PBEsol run on orthorhombic TiNiSi (Pnma), neutral nickel on the titanium site (Ni(Ti)), 24-atom cell, from the pure elements finished: formation energy E_f = 1.97 eV
LDA run on beta-Si3N4, substitutional palladium impurity at the silicon site (Pd(Si)), 1 in 18 finished: total spin magnetic moment of the cell = 2 μB, largest atomic spin magnetic moment = 0.580 μB
PBEsol run on NiCuF6(11-20) (R-3), 9.7 Å film finished: surface energy = 0.73 J/m^2
vdW-DF run on HfZrNb2S8 (C2/m), neutral zirconium on the niobium site (Zr(Nb)), 24-atom cell, from the pure elements (remark: doubtful: it includes the strain energy of another functional's geometry) finished: formation energy E_f = -1.52 eV
HSE06 run on Ni7Au2 (P-31m) finished: N(E) within ~0.4 eV of EF = 0.296 states/eV per atom, spin polarization near the Fermi level = -41.08 %, largest atomic spin magnetic moment = 0.961 μB
HSE06 run on Zr4CN (I4_1md) (remark: doubtful: it includes the strain energy of another functional's geometry) finished: heat of formation = -1.04 eV per atom
r2SCAN+rVV10 run on NbCoCuIn(110) (F-43m), 8.7 Å film finished: electron work function = 4.54 eV
LDA run on NiZrGeAs (P4/nmm), substitutional platinum impurity at the nickel site (Pt(Ni)), 1 in 8 (remark: doubtful) finished: total spin magnetic moment of the cell = 1.397 μB